Calculated properties

Compound  Space group  Theory  Result
LiAg2TiCl6 (lithium silver titanium chloride)  C2/m  r2SCAN+U+rVV10  density ρ 3.65 g/cm³; E_compound − E_competing phases 33 meV per atom
Tl4TiO4 (thallium titanium oxide)  Cm  DFT-HSE06  heat of formation -1.30 eV atom⁻¹
AgCuNiF6 (silver copper nickel fluoride)  R3  r2SCAN+U  atomic volume 12.4 A^3/atom
Co3PtN (cobalt platinum nitride)  Pm-3m  DFT-r2SCAN  density ρ 11.77 g/cm³; crystal binding energy relative to isolated atoms 4.97 eV atom⁻¹; N(E_F) 0.855 per eV per atom
Ti2VFe4Al  R-3m  DFT-r2SCAN  net magnetization 0.00 μB/atom
V3Tc2F15 (vanadium technetium fluoride)  P-1  r2SCAN+U  atomic volume 13.1 A^3/atom
Ba2 In1 Sb1 Se5  Cmc2_1  HSE06, on r2SCAN+rVV10's cells  linear pressure coefficient of E_g from HSE06 -10 meV per GPa; derivative of the HSE06 energy gap with respect to ln V 0.40 eV
CuFeBr4  P-42c  r2SCAN+U+rVV10  largest local moment 3.83 Bohr magnetons; magnetisation μ_0M 0.00 T; energy of the lowest non-ferromagnetic order relative to the ferromagnetic state -8 meV per magnetic atom